DFT results

| crystal | case | method | remark | result |
|---|---|---|---|---|
| α-cristobalite SiO2(101) slab bearing 4.9 single silanols (≡Si-OH) per square nanometer of surface | band of the symmetric Si-Cl stretch of Cl bonded to Si (one mode per cell) at the reacting site after the step O-SiMe3* + SiCl4 → O-SiCl3* + SiMe3Cl (earlier: SiMe3(NMe2) binds at O-H and loses NMe2 as HNMe2), cell area 1.6 nm² | r2SCAN+rVV10 | such values missed their lab check in r2SCAN+rVV10; the product may have lower forms; less sure, as it couples to atoms that were held | harmonic vibrational wavenumber ν̃ 456 1/cm; harmonic band position after H → D exchange 455 1/cm |
| amorphous InGaZnO_x (In/Ga/Zn molar ratio 10/1/1) | In atom (bonded to 6 O; 3.72 Å from the defect) at an O vacancy holding two H (charge +2; as one H on metal and a hydroxyl; the missing O was bonded to 2 Ga and 1 Zn; nearest metals Ga at 1.8 Å, Zn at 1.9 Å, Ga at 2.8 Å, Ga at 3.2 Å and In at 3.5 Å) | HSE06 on r2SCAN geometries | such values missed their lab check, which had only other elements; a learned potential made the glass | ¹¹⁵In C_Q 193 MHz |
| baddeleyite-type hafnium oxide | Cu_i–Sc_Hf pair, charge -1, spin 1/2, about C1 symmetry, nucleus: Hf with 7 O at 2.03 to 2.28 Å, 4.35 Å from the atom with the most spin | r2SCAN on HSE06 geometries | this charge is never the stable one | net unpaired spin inside the atomic Voronoi polyhedron 0.021 electrons |
| MoF6 adsorbed on Ge(100)-(2×1), with one OH and one H on each dimer, and every OH on the same side of the row | coverage 0.78 per nm², intact | RPBE-D3//r2SCAN+rVV10 | not checked against measurements; the gap nearly closes, so it's sensitive to the cell and method | E_ads (negative for stable adsorption) -0.41 eV |